Simulation summary

r2SCAN-D4//ωB97X-D3(BJ) predicts that the gas-phase dissociative ionization e⁻ + ZrF2(NMe2)2 → ZrF2(NMe2)⁺ + NMe2 + 2 e⁻ (remark: not checked against measurements) has an Eth (thermochemical, 0 K) of 10.19 eV.

PBE0-D3(BJ)//ωB97X-D3(BJ) gives the gas-phase dissociative electron attachment e⁻ + HfCp2 → HfCp + Cp⁻ (remark: not checked against measurements; a ground state's spin is unsure) an Eth (thermochemical, 0 K) of 2.91 eV.

r2SCAN-D4//ωB97X-D3(BJ) predicts that the gas-phase dissociative electron attachment e⁻ + FeI(CO)2 → FeI(CO)⁻ + CO (remark: not checked against measurements) has an Eth (thermochemical, 0 K) of -0.44 eV.

B2GP-PLYP-D3(BJ)//ωB97X-D3(BJ) gives the gas-phase dissociative ionization e⁻ + PH2(OSiMe3) → PH(OSiMe3) + H⁺ + 2 e⁻ (remark: not checked against measurements) an Eth (thermochemical, 0 K) of 16.72 eV.

ωB97M-V//ωB97X-D3(BJ) gives the VCl2I + Cl⁺ + 2e⁻ channel in the electron ionization of gas-phase VCl3I (remark: not checked against measurements) an Eth (thermochemical, 0 K) of 15.85 eV.

B2GP-PLYP-D3(BJ)//ωB97X-D3(BJ) predicts that the gas-phase dissociative electron attachment e⁻ + ZnMe(OH) → ZnMe + OH⁻ (remark: not checked against measurements) has an Eth (thermochemical, 0 K) of 2.62 eV.

ωB97M-V//ωB97X-D3(BJ) predicts that the gas-phase dissociative electron attachment e⁻ + Nb(O)H → NbO⁻ + H (remark: not checked against measurements) has an Eth (thermochemical, 0 K) of 1.62 eV.

ωB97M-V//ωB97X-D3(BJ) gives the gas-phase dissociative ionization e⁻ + P(vinyl)2 → P(vinyl) + C2H3⁺ + 2 e⁻ (remark: not checked against measurements) an Eth (thermochemical, 0 K) of 11.63 eV.